Simulation summary

| Crystal | Space group | Theory | Mean atomic volume [Å³ per atom] |
|---|---|---|---|
| ZrSnS2Se2 | P2/m | rev-vdW-DF2 | 24.8 |